silicon, Cd_Si, charge 0, spin 1, about C3v symmetry, nucleus: Si with 4 Si at 2.33 to 2.36 Å, 4.71 Å from the atom with the most spin, mean of 3 alike
functional: HSE06
remark: the ground state is unsure; the isotropic part lacks core polarization
principal ²⁹Si hyperfine value (smallest in size): -1.06 MHz
principal ²⁹Si hyperfine value (middle in size): -1.14 MHz
principal ²⁹Si hyperfine value (largest in size): -4.22 MHz

the gas-phase reaction cyclo[CH2CHCHCH2CHCHCHCH] → cyclo[CHCHCHCHCHCHCHCH] + H2
functional: optB88-vdW//PBE0-D3(BJ)
remark: the same calculation in ωB97M-V missed its lab check on main-group barriers
activation enthalpy at 298 K (one step): 247.5 kJ/mol

metal–ferroelectric–metal stack (P4mm BaTiO3 (001) film, TiN (001) electrodes, short-circuited), 16 cation planes thick, ending in TiO2 below and BaO above, rock-salt TiN strained to fit the film, abrupt single-domain model, polarized toward the top interface
functional: RPBE on r²SCAN+rVV10 geometries
remark: the same calculation in HSE06 missed its lab check; the electrode is strained by up to 6.1%; carriers spilled into the film in r2SCAN+rVV10, so barriers and fields reflect a pinned band edge, not the interface
electron barrier (interface that the polarization points away from): -0.04 eV
electron barrier (interface that the polarization points toward): -0.22 eV
hole barrier (interface that the polarization points away from): 1.94 eV
hole barrier (interface that the polarization points toward): 2.12 eV

Au in Fm-3m, jump of one solute Ag atom into a neighboring Au vacancy, 2.92 Å jump with fractional vector 0, 0.5, 0.5
functional: LAK + a wind-force scattering model
remark: the same calculation in r2SCAN missed its lab check; the calculated sign isn't robust
electron-wind coefficient K, the wind's effective charge times the resistivity (negative if pushed along the electron flow) (current along the jump): -12 μΩ cm